Simulation summary

Formula  System  Functional  Remark  Result
Fddd RuAl2(111) on R-3 MnTiO3(0001)  -  r2SCAN+rVV10  -  work of separation 1.79 J m-2; shortest interatomic distance across the interface 1.86 Å; interface dipole (ID) 1.63 eV
delafossite PtCoO2(0001) on a normal spinel MgIn2S4(100) substrate  -  r2SCAN+rVV10  this method failed a lab check: work of separation  work of separation 3.04 J m-2
film of amorphous Sc0.8Zr0.2O1.6 on WSe2 monolayer  -  r2SCAN with hybrid band edges  a learned potential made the glass; this method failed its lab check  ΔEc (barrier for electrons) 1.737 eV; ΔEv (barrier for holes) 2.249 eV
BL HfTe3  -  r2SCAN+rVV10  -  normal stiffness per unit area 54.7 GPa/nm; shear stiffness Ks 14.3 GPa/nm; interlayer gap measured between outermost atom centers 3.342 Å
Pnma NiSi(001) on Im-3m K(100)  -  r2SCAN+rVV10  -  work of separation 1.28 J m-2; shortest interatomic distance across the interface 2.93 Å; ΔΦ (NiSi relative to K) 2.52 eV
orthorhombic Sr2PdO3(101) on top of zircon-type ZrSiO4(100)  -  r2SCAN+rVV10 with HSE06 band edges  -  valence-band edge of Sr2PdO3 above that of ZrSiO4 2.87 eV; conduction-band edge of Sr2PdO3 above that of ZrSiO4 -1.59 eV
fluorite-structured CeO2(111) covered by Bi(0001)  -  r2SCAN+rVV10  -  equilibrium interfacial distance d0 2.73 Å
Ni3Zr electrode on amorphous ZrO2  -  r²SCAN  a learned potential made the glass  work function Φ of the detached electrode 3.815 eV; ideal work of separation with unrelaxed surfaces 3.100 J m-2
triclinic HfZrO4(101) [baddeleyite (-101)] on an orthorhombic BiTaO4(110) substrate  -  r2SCAN+rVV10  -  work of separation 1.65 J m-2; shortest interatomic distance across the interface 2.01 Å; interface dipole (ID) -0.03 eV
amorphous In0.6Sc0.4O1.5 on GaN  -  dielectric-dependent PBE0  a learned potential made the glass  calculated forbidden gap width of the dielectric 3.624 eV
hexagonal Ba4Ta2O9(0001) covered by hexagonal Cr2AlC(0001)  -  r2SCAN+rVV10 with HSE06 band edges  this method failed a lab check: a barrier's change between two metals on one substrate  Schottky barrier Φn 4.77 eV; Schottky barrier Φp 0.83 eV
I-42d ZnSnAs2(100) on I-42d MgGeP2(001)  -  r2SCAN+rVV10 with dielectric-dependent hybrid r2SCAN band edges  not checked against measurements  valence-band edge of ZnSnAs2 above that of MgGeP2 0.88 eV; conduction-band edge of ZnSnAs2 above that of MgGeP2 -0.76 eV
interface of Si on Si0.75Ge0.25(001)  -  HSE  the alloy is an ordered stand-in  valence-band edge of Si above that of Si0.75Ge0.25 -0.09 eV; conduction-band edge of Si above that of Si0.75Ge0.25 -0.06 eV
P21/m MoTe2(001) on Pna21 MgGeN2(100)  -  r2SCAN+rVV10 with HSE06 band edges  this method failed a lab check: a barrier's change between two metals on one substrate  Schottky barrier Φn 2.37 eV; Schottky barrier Φp 1.80 eV
ZrO2-terminated cubic perovskite-structured BaZrO3(001) covered by Sn(100)  -  r2SCAN+rVV10  this method failed a lab check: a work of adhesion's change between two substrates  work of separation 0.64 J m-2; min(W_sep, 2γ_metal) 0.64 J m-2; angle of contact 86 degrees
Si-terminated W5Si3-structured W5Si3(110) covered by Pd(001)  -  r2SCAN+rVV10  -  equilibrium interfacial distance d0 1.29 Å
amorphous Y0.8Sr0.2O1.4 on Si  -  r²SCAN  a learned potential made the glass; this method failed its lab check  ρ (insulator) 4.708 g/cc; gate dielectric optical permittivity ε_opt 3.617
P4/mmm TiAlN2(110) [rock salt (100)] on P63mc BeO(10-10)  -  r2SCAN+rVV10 with HSE06 band edges  this method failed a lab check: a barrier's change between two metals on one substrate  Schottky barrier Φn 3.92 eV; Schottky barrier Φp 5.68 eV
Ni3Au electrode on amorphous HfO2  -  r²SCAN  a learned potential made the glass  work function Φ of the detached electrode 4.568 eV; ideal work of separation with unrelaxed surfaces 1.224 J m-2
YAg on CdTe(001)  -  r2SCAN with HSE06 band edges  this method failed its lab check  Schottky barrier Φn 0.03 eV; Schottky barrier Φp 1.21 eV
CoSi2(110)/Si(110) interface with Sb substituted for Si  areal density 1.59 × 10¹⁴ cm⁻²  r²SCAN  the contact is strongly strained; an idealized interface; this method failed its lab check  interfacial segregation energy (Si bulk reference) -0.64 eV; segregation energy from bulk CoSi2 -0.97 eV; dopant energy difference (CoSi2 interior minus Si interior) 0.33 eV
In0.4375Ga0.5625As0.125P0.875/MgS0.75Se0.125Te0.125 heterostructure, strained to GaAs (110)  -  HSE06 + spin-orbit coupling  this method failed a lab check: barrier for electrons  conduction-band edge of MgS0.75Se0.125Te0.125 above that of In0.4375Ga0.5625As0.125P0.875 0.396 eV
rhombohedral Bi4Se3(0001) on a hexagonal Sr3GaN3(0001) substrate  -  r2SCAN+rVV10  -  shortest interatomic distance across the interface 2.81 Å; interface dipole (ID) 1.74 eV
Ba3Re electrode on amorphous SiO2  -  r2SCAN with HSE06 band edges  a learned potential made the glass; doubtful  Schottky barrier Φp 6.56 eV